First-principles data

Q: What does PBE0-D3(BJ)//ωB97X-D3(BJ) give for the ligand-exchange pathway from HfCl4 + SiH(CH3)3 to HfHCl3 + SiCl(CH3)3 in the gas phase (remark: not checked against measurements; the saddle lies below the separated products)?
A: The enthalpy barrier at 298 K with respect to the free reactants on the singlet potential energy surface is 84.2 kJ/mol.

Task: estimate the PW6B95-D3(BJ)//ωB97X-D3(BJ) result for the gas-phase ligand exchange Cu(acac)2 + SiH2Cl2 → Cu(acac)Cl + SiH2ClOC(CH3)(CHC(CH3)(O)) (acac: acetylacetonate) (remark: not checked against measurements).
Answer: enthalpy barrier at 298 K with respect to the free reactants on the doublet potential energy surface 39.6 kJ/mol

Task: estimate the ωB97M(2)//PBE0-D3(BJ) result for the gas-phase reaction InMe2(StBu) → InMe2(SH) + Me2C=CH2 (remark: not checked against measurements).
Answer: ΔH^‡(298 K), single step 252.3 kJ/mol

Q: What does r²SCAN-D4//ωB97X-D3(BJ) give for the gas-phase reaction HfI4 + Si(OCH3)(OSiH3)3 → Hf(CH3O)I3 + SiI(OSiH3)3 (second reactant: a molecular model of a methoxy group; surface modeled: silica) (remark: not checked against measurements; another of the model's groups binds in the highest saddle, which may lie too low)?
A: The enthalpy barrier at 298 K with respect to the free reactants on the singlet potential energy surface is 19.5 kJ/mol.

Q: What does CCSD(T)//PBE0-D3(BJ) give for the gas-phase reaction BCl2(OiPr) → BHCl2 + Me2CO (remark: not checked against measurements)?
A: The ΔH^‡(298 K), single step is 216.6 kJ/mol.

Task: estimate the CCSD(T)//PBE0-D3(BJ) result for the gas-phase reaction ZnCl(NiPr2) → ZnHCl + iPrN=CMe2 (remark: not checked against measurements).
Answer: ΔH^‡(298 K), single step 163.0 kJ/mol

Q: What does ωB97M(2)//PBE0-D3(BJ) give for the gas-phase reaction BH2(NMe2) → BH + HNMe2 (remark: not checked against measurements; the saddle lies below the separated products; the program warned about an electronic state)?
A: The ΔH^‡(298 K), single step is 446.9 kJ/mol.

Task: estimate the ωB97M-V//PBE0-D3(BJ) result for the gas-phase reaction Hf(OMe)4 → HfH(OMe)3 + HCHO (remark: not checked against measurements; the saddle lies below the separated products).
Answer: ΔH^‡(298 K), single step 225.1 kJ/mol, single-step Gibbs free energy barrier at 298 K and 1 bar 222 kJ/mol, single-step Gibbs free energy barrier at 500 K and 1 bar 218 kJ/mol and single-step Gibbs free energy barrier at 700 K and 1 bar 213 kJ/mol